Computed values

crystal & space group & case & method & result \\
\hline
BN & F-43m & Co atom occupying a B lattice site (CoB) & DFT (r2SCAN) & distance between Co and its nearest neighbor N in the 0 charge state 1.76 Å; off-center displacement of Co (charge state 0) 0.01 Å; distance between Co and its nearest neighbor N in the -1 charge state 1.81 Å; off-center displacement of Co (charge state -1) 0.00 Å \\
ScAl$_7$N$_8$ & Cm & Co atom occupying a Sc lattice site (CoSc), alloy with an ordered atomic arrangement & DD-RSH-CAM & distance between Co and its nearest neighbor N in the +3 charge state 1.96 Å; off-center displacement of Co (charge state +3) 0.01 Å; distance between Co and its nearest neighbor N in the +1 charge state 1.88 Å; off-center displacement of Co (charge state +1) 0.03 Å; distance between Co and its nearest neighbor N in the 0 charge state 1.92 Å; off-center displacement of Co (charge state 0) 0.03 Å \\